Calculated properties

Q: What does PBEsol give for Ti$_2$BaSrO$_6$ in P4/mmm?
A: The cell volume per atom is 12.1 A^3/atom.